Simulation summary

Calculations on amorphous Si29.9Al4.1O66 with r²SCAN (remark: a learned potential made the glass) yield a static dielectric constant of 4.01. Calculations on amorphous Hf19.9Ta7.1Si5.1O67.8 with r²SCAN (remark: a learned potential made the glass) yield a static dielectric constant of 16.9.